With r2SCAN+rVV10, we obtain for the ligand transfer F* + SiCl4 → Cl* + SiFCl3, which hands Cl to a top Hf atom (originally bonded to 6 F; already with 2 Cl in place of as many F) on HfF4(100) (1.52 nm² cell) an interatomic Cl-Hf distance in the activated complex (bond made by the reaction) of 2.65 Å, an interatomic Si-F distance in the activated complex (bond made by the reaction) of 1.83 Å, a Si-Cl separation at the saddle point (bond broken in the reaction) of 2.38 Å and a lower limit of the imaginary vibrational frequency at the transition state of 42 1/cm.